{"compound": "α-cristobalite SiO2(101) with 4.9 single silanols per nm²", "system": "etch step (*O)2TiF2 + H2O(g) → (*O)TiF2(OH) + *OH (H2O breaking the Ti-O back bond; once the site has reacted with 1 HF; Ti in place of the reacting Si atom; the site also has a dative bond to *OH), 1.63 nm² cell", "method": "HSE06-D3(BJ)//r2SCAN+rVV10", "computed band gap of the thin slab before the reaction step, including surface states [eV]": 6.01, "position of the slab's highest filled level prior to reaction, with the vacuum level set to zero [eV]": -9.24, "lowest unoccupied level of the slab relative to the vacuum level before reaction [eV]": -3.23, "computed band gap of the thin slab with adsorbed products, including surface states [eV]": 5.34}
{"compound": "H-saturated Si(001)-(2×1) surface", "system": "reaction GeH3SiH3(g) + H* → SiH3* + GeH4(g) (exchange with a surface group; the two bonds swap partners) at a surface Ge atom next to Ge, periodic cell with a 2.36 nm² cross section", "method": "HSE06-D3(BJ)//r2SCAN+rVV10", "remark": "its k-points omit Γ, so the gap may be too wide", "computed thin-slab band gap including surface states before the reaction [eV]": 2.42, "ε_HOMO of the starting slab relative to the vacuum level [eV]": -5.62, "slab LUMO energy relative to vacuum before the reaction step [eV]": -3.20, "computed electronic gap of the thin slab model with its surface states in the TS structure [eV]": 1.98, "computed energy gap of the reacted thin slab including surface states once any gaseous product has left [eV]": 2.42, "E_HOMO − E_vac of the slab after the reaction step with any gaseous product removed [eV]": -5.61}
{"compound": "amorphous Si3N4 with 4.3 × 10¹⁴ F/cm² and 4.3 × 10¹⁴ NH/cm²", "system": "etch step (*N)2SiF2 + CH3F(g) → (*N)SiF3 + *N(CH3) (CH3F breaking the Si-N back bond; once the site has reacted with 1 HF), fourfold-coordinated Si, initially 1.58/1.58 Å from its F neighbors and 1.72/1.74 Å from its N neighbors, 1.72 Å bond dissociates, 1.16 nm² simulation cell", "method": "HSE06-D3(BJ)//r2SCAN+rVV10", "remark": "its edge-sharing tetrahedra may be unusually reactive; one patch of a glass that a learned potential made; one site of one small amorphous model; the surface is metastable, as it has a lower form", "computed band gap of the thin slab with adsorbed products, including surface states [eV]": 5.07}
{"compound": "Si(111), with one H on each top Si atom", "system": "etch step (*Si)GeH2F + HF(g) + H2O(g) → *SiH + GeH2F2(g) + H2O(g) (HF breaking the last Ge-Si back bond, with H2O as the proton's relay), 1.15 nm² cell", "method": "HSE06-D3(BJ)//r2SCAN+rVV10", "remark": "its k-points omit Γ, so the gap may be too wide", "computed band gap of the thin slab before the reaction step, including surface states [eV]": 1.85, "position of the slab's highest filled level prior to reaction, with the vacuum level set to zero [eV]": -5.49, "lowest unoccupied level of the slab relative to the vacuum level before reaction [eV]": -3.63, "computed thin-slab bandgap (transition state, surface states included) [eV]": 1.86, "computed thin-slab E_gap incl. surface states after reaction and desorption of any volatile product [eV]": 1.85, "E_HOMO − E_vac of the slab (after the step, any gaseous product desorbed) [eV]": -5.30}
{"compound": "Ge(111) with a single hydrogen atom chemisorbed on each first-layer germanium atom", "system": "etch step (*Ge)SiH2F + H(g) → *Ge• + SiH3F(g) (H• breaking the last Si-Ge back bond, from the Si side), periodic slab with a lateral area of 1.25 nm²", "method": "HSE06-D3(BJ)//r2SCAN+rVV10", "remark": "its k-points omit Γ, so the gap may be too wide", "computed band gap of the thin slab before the reaction step, including surface states [eV]": 1.82, "position of the slab's highest filled level prior to reaction, with the vacuum level set to zero [eV]": -4.96, "lowest unoccupied level of the slab relative to the vacuum level before reaction [eV]": -3.14, "computed thin-slab E_gap incl. surface states after reaction and desorption of any volatile product [eV]": 0.93, "E_HOMO − E_vac of the slab (after the step, any gaseous product desorbed) [eV]": -4.88, "slab LUMO energy vs. vacuum after reaction, with any gas-phase product removed [eV]": -3.94}
{"compound": "GaN(10-10), with one NH2 on each top Ga and one H on each top N", "system": "etch step *Ga + *NH2 + HF(g) → *Ga-F + NH3(g) (HF turning NH2 into NH3), 0.99 nm² cell", "method": "HSE06-D3(BJ)//r2SCAN+rVV10", "computed band gap of the thin slab before the reaction step, including surface states [eV]": 3.57, "position of the slab's highest filled level prior to reaction, with the vacuum level set to zero [eV]": -5.74, "lowest unoccupied level of the slab relative to the vacuum level before reaction [eV]": -2.17, "computed thin-slab E_gap incl. surface states after reaction and desorption of any volatile product [eV]": 3.57, "E_HOMO − E_vac of the slab (after the step, any gaseous product desorbed) [eV]": -6.05, "slab LUMO energy vs. vacuum after reaction, with any gas-phase product removed [eV]": -2.48}
{"compound": "fluorinated monoclinic ZrO2(-111), with 18.0 F per nm²", "system": "etch step HF(g) → F (on 1 Zr) + H (on 1 O) (HF splitting its H-F bond, starting over Zr and O), 1.33 nm² cell", "method": "r2SCAN+rVV10", "remark": "a surface atom is also pulled from its site; the product has a lower form; the surface is metastable, as it has a lower form", "computed band gap of the thin slab with adsorbed products, including surface states [eV]": 4.57}
{"compound": "hydroxylated bixbyite In2O3(111), with 3.4 bridging OH per nm²", "system": "etch step HCl(g) → Cl (on 1 In) + H (on 1 O) (HCl splitting its H-Cl bond, starting over In and O), periodic slab with a lateral area of 1.78 nm²", "method": "HSE06-D3(BJ)//r2SCAN+rVV10", "computed band gap of the thin slab before the reaction step, including surface states [eV]": 2.70, "position of the slab's highest filled level prior to reaction, with the vacuum level set to zero [eV]": -6.47, "lowest unoccupied level of the slab relative to the vacuum level before reaction [eV]": -3.77, "computed band gap of the thin slab with adsorbed products, including surface states [eV]": 2.68}
{"compound": "H-capped 4H-SiC(000-1)", "system": "neutral Ge atom on Si's site, periodic cell with a 0.98 nm² cross section", "method": "HSE06-D3(BJ)//r2SCAN+rVV10", "remark": "its k-points omit Γ, so the gap may be too wide", "computed gap of the thin slab with its surface states (with Ge in the second atomic layer) [eV]": 3.71, "highest occupied level of the slab (with Ge in the second atomic layer, relative to vacuum) [eV]": -4.49, "lowest unoccupied level of the slab (with Ge in the second atomic layer, relative to vacuum) [eV]": -0.78, "computed gap of the thin slab with its surface states (with Ge in the fourth atomic layer) [eV]": 3.72, "highest occupied level of the slab (with Ge in the fourth atomic layer, relative to vacuum) [eV]": -4.49, "lowest unoccupied level of the slab (with Ge in the fourth atomic layer, relative to vacuum) [eV]": -0.78}
{"compound": "(10-10)-oriented AlN with one Al–NH2 bond per surface Al and one N–H bond per surface N", "system": "etch step *Al + *NH2 + HF(g) + H2O(g) → *Al-F + H2O(g) + NH3(g) (HF turning NH2 into NH3, with H2O as the proton's relay), periodic slab with a lateral area of 0.93 nm²", "method": "HSE06-D3(BJ)//r2SCAN+rVV10", "computed band gap of the thin slab before the reaction step, including surface states [eV]": 4.92, "position of the slab's highest filled level prior to reaction, with the vacuum level set to zero [eV]": -5.92, "lowest unoccupied level of the slab relative to the vacuum level before reaction [eV]": -1.00, "computed thin-slab E_gap incl. surface states after reaction and desorption of any volatile product [eV]": 4.92, "E_HOMO − E_vac of the slab (after the step, any gaseous product desorbed) [eV]": -6.23, "slab LUMO energy vs. vacuum after reaction, with any gas-phase product removed [eV]": -1.31}
{"compound": "monolayer MoS2, with one top S in 16 missing", "system": "etch step Br2(g) → Br (held as an anion, near the surface but with no covalent bond to it) + Br (on 3 Mo) (Br2 breaking its Br-Br bond), periodic slab with a lateral area of 1.40 nm²", "method": "r2SCAN+rVV10", "remark": "its k-points omit Γ, so the gap may be too wide", "computed band gap of the thin slab before the reaction step, including surface states [eV]": 1.22, "computed band gap of the thin slab with adsorbed products, including surface states [eV]": 1.21}
{"compound": "a-Si2N2O with coverages of 1.7 nm⁻² for NH2, 3.4 nm⁻² for OH and 3.4 nm⁻² for NH", "system": "etch step (*NH)2(*O)Si(OH) + HF(g) → (*NH)(*O)SiF(OH) + *NH2 (HF breaking the Si-N back bond), fourfold-coordinated Si, initially 1.62/1.66 Å from its O neighbors and 1.70/1.73 Å from its N neighbors, 1.73 Å bond dissociates, 1.18 nm² simulation cell", "method": "HSE06-D3(BJ)//r2SCAN+rVV10", "remark": "one patch of a glass that a learned potential made; one site of one small amorphous model; the surface is metastable, as it has a lower form", "computed band gap of the thin slab before the reaction step, including surface states [eV]": 5.19, "position of the slab's highest filled level prior to reaction, with the vacuum level set to zero [eV]": -6.25, "lowest unoccupied level of the slab relative to the vacuum level before reaction [eV]": -1.06, "computed thin-slab bandgap (transition state, surface states included) [eV]": 5.25}